First-principles data

We ran r2SCAN+rVV10 on Pt_Ni (9-fold site) in Al5Ni2 (P63/mmc, hexagonal) (1 in every 8 substituted) and found that its DOS within ~0.4 eV of EF is 0.317 states/eV per atom.
When Ta2Si (I4/mcm, tetragonal) is calculated with LDA, the DOS within ~0.4 eV of EF is 0.604 states/eV per atom.
We ran TPSS on RuTiSr2O6 (P4/mmm, tetragonal) and found that its DOS within ~0.4 eV of EF is 0.371 states/eV per atom.
We ran LDA on Ga_Ge in Ge (1 in every 32 substituted) and found that its DOS within ~0.4 eV of EF is 0.138 states/eV per atom.
When S substituting for As in CuPt-ordered Ga2AsSb (R3m) (1 in 7) is calculated with PBEsol (remark: doubtful), the DOS within ~0.4 eV of EF is 0.120 states/eV per atom.
When neutral V_Li (site 2 of 2) in 9R Li (R-3m, rhombohedral) (supercell of 48 atoms) is calculated with PBEsol, the DOS within ~0.4 eV of EF is 0.465 states/eV per atom.
We ran LDA on Cu2Ni (Immm, orthorhombic) (remark: doubtful) and found that its DOS within ~0.4 eV of EF is 0.775 states/eV per atom.
We ran LDA on Fe substituting for Ta in TaMoSe4 (P-6m2) (1 in 4) (remark: doubtful) and found that its DOS within ~0.4 eV of EF is 0.188 states/eV per atom.
We ran PBE on Br_S (next to 3 V) in VWS4 (P-6m2, hexagonal) (1 in every 16 substituted) and found that its DOS within ~0.4 eV of EF is 0.310 states/eV per atom.
When Hf5C2N3 (C2/m, monoclinic) is calculated with PBE, the DOS within ~0.4 eV of EF is 0.225 states/eV per atom.
When Nb_Zr (site 2 of 4) in Zr8C3N5 (Cmm2, orthorhombic) (dopant: Nb, 6.25%) is calculated with PBE, the DOS within ~0.4 eV of EF is 0.283 states/eV per atom.
When neutral W_Ta in WTaTi (Imma, orthorhombic) (supercell of 36 atoms) is calculated with PBEsol, the DOS within ~0.4 eV of EF is 0.734 states/eV per atom.
We ran LDA on Ti3Co3GeSi2 (P-62m) and found that its DOS within ~0.4 eV of EF is 0.748 states/eV per atom.
We ran r2SCAN on a neutral Al vacancy (next to 6 Al, 2 Rh and 6 Ru) in Ru2RhNiAl4 (Pmm2) (32-atom cell) and found that its DOS within ~0.4 eV of EF is 0.463 states/eV per atom.
When Ti6ZrHfSi8 (Cmmm, orthorhombic) is calculated with WC, the DOS within ~0.4 eV of EF is 0.576 states/eV per atom.
When Zr substituting for Ti in TiSi (Cmmm) (1 in 16) is calculated with BLYP, the DOS within ~0.4 eV of EF is 0.586 states/eV per atom.